Task: estimate the PBEsol result for the band of the bend of OH bonded to Hf and Si (one mode per cell) at the reacting site after the step O-HfCl3* + H2S → O-HfCl2(SH)* + HCl (earlier: HfCl4 binds at O-H and loses Cl as HCl) on low-cristobalite SiO2(101) (single-silanol coverage: 4.9 nm⁻²) (1.6 nm² supercell) (remark: such values missed their lab check in r2SCAN+rVV10; the product may have lower forms).
Answer: vibrational frequency in the harmonic approximation 1098 cm^-1

Task: estimate the HSE06 (partly with r2SCAN force constants) + T-matrix and Boltzmann transport result for a Fe dopant on a Ga site in GaInO4Zn in R3m, No. 160 (ordered host, defect charge +1, spin moment 4 μ_B per defect, carrier scattering of phonons omitted, defect density 1E20/cm³, direction-averaged) (remark: the same calculation in r2SCAN missed its lab check on dopants that give free carriers; leaves out scattering by the defect's spin or reorientation; the change in the bonds probably reaches beyond the atoms calculated; the real, disordered material conducts heat much less well).
Answer: lattice thermal conductivity κ_L at 300 K in the mass-only approximation for defect scattering 25.3 W/(m·K)

Q: What does r²SCAN give for boron interstitial at the coincident-site interface joining the tetragonal polymorph of WSi2(110) to the Ti-terminated TiN(111) face (Γ = 1/0.71 atoms/nm², 4:9 interface supercell, twisted by 0.2°, TiN lattice strained 1.2% and 0.4%) (remark: not checked against measurements; an idealized interface, with no sites tried inside the TiN; the conductor would break within itself first)?
A: The E_seg^FS, interstitial solute from bulk WSi2 to the WSi2 fracture surface (negative = bound) is -2.86 eV.

Q: What does ωB97M-V/SMD//B3LYP-D4 give for the fourth transition state in the aqueous cleavage of the Si-N bond of SiF3-NHSiH3 (a cluster model of silicon nitride) by H3PO4 with H3O⁺ (3 further explicit waters, etchant at 1 mol/L, its parts already together, associative path; at this point: Si-N breaks and H transfer)?
A: The Si–N(leaving group) Wiberg bond index is 0.03, the partial charge on the central Si from IAO population analysis is 2.02 e and the partial charge on the leaving nitrogen from intrinsic atomic orbital analysis is -1.02 e.

Q: What does HSE06 give for a Si dopant on a Hf site in monoclinic HfO2 (M_tot = 1 μ_B at q = +1, M_tot = 0 μ_B at q = 0)?
A: The donor level (0/+1) above E_v is 0.70 eV and the donor level (0/+1) below E_c is 5.02 eV.

Task: estimate the optB88-vdW//rev-vdW-DF2 result for the reaction Ti(NH3)CpCl3* → Ti(NH3)CpCl2* + Cl* on N/Ti-terminated TiN(100) (remark: the same calculation in rev-vdW-DF2 missed its lab check).
Answer: E_a from the adsorbed reactant 0.54 eV

Task: estimate the a collision-limit estimate on r2SCAN-D4//PBE0-D3(BJ) result for the gas-phase reaction Ta(OEt)5 → Ta(OEt)4 + OEt (remark: not checked against measurements).
Answer: log10 of the upper-bound first-order rate constant (s⁻¹) in the high-pressure limit at 200 °C -24.5, log10 of the upper-bound first-order rate constant (s⁻¹) in the high-pressure limit at 300 °C -16.5 and log10 of the upper-bound first-order rate constant (s⁻¹) in the high-pressure limit at 400 °C -10.8

Task: estimate the scalar-relativistic ωB97M-V result for a single gas-phase pair of neutral Rb and Pt atoms (lowest electronic state found, relative to the separated-atom limit) (remark: not checked against measurements).
Answer: interatomic potential energy U(r) at r = 0.35 Å 9806.0 eV, interatomic potential energy U(r) at r = 0.4 Å 6757.4 eV, interatomic potential energy U(r) at r = 0.45 Å 4758.1 eV, interatomic potential energy U(r) at r = 0.5 Å 3376.6 eV, interatomic potential energy U(r) at r = 0.6 Å 1797.3 eV and interatomic potential energy U(r) at r = 0.7 Å 1037.9 eV

Task: estimate the ωB97X-D3(BJ) result for gaseous Te(iPr)Cl⁺ (doublet, cation of: chloro(isopropyl)tellurium).
Answer: distance from central Te to ligand C 2.137 angstrom, Te–Cl distance 2.246 angstrom and C–Te–Cl angle 97 deg

Task: estimate the r2SCAN-D4//PBE0-D3(BJ) result for the gas-phase reaction Rh(iPr-amd)(CO)2 → Rh(CO)2 + iPr-amd (iPr-amd: N,N'-diisopropylacetamidinato) (remark: not checked against measurements).
Answer: enthalpy of bond dissociation at 298 K 383.0 kJ/mol

Task: estimate the LAK + Boltzmann transport with a constant mean free path result for Au3Cd5 in I4/mcm, No. 140 (r2SCAN-relaxed structure) (remark: not checked against measurements).
Answer: transverse orbital magnetoresistance ratio averaged over three axes for field times mean free path of 100 T nm 4.3 %, transverse orbital magnetoresistance ratio averaged over three axes for field times mean free path of 1000 T nm 69 %, orbital magnetoresistance with field parallel to current (average of three axes, B times mean free path = 100 T nm) 2.9 % and orbital magnetoresistance with field parallel to current (average of three axes, B times mean free path = 1000 T nm) 39 %

Task: estimate the ωB97X-D3(BJ) result for the reactant complex for the gas-phase reaction of MoOF4 with Si(OH)(OSiH3)3 to form Mo(OSi(OSiH3)3)(OH)F4 (singlet; second reactant: a molecular model of a lone silanol; surface modeled: silica).
Answer: molar entropy at 298 K and 1 bar referenced to the isolated reactants -194.9 J/(mol K) and Hirshfeld fragment charge (first reactant) -0.10 e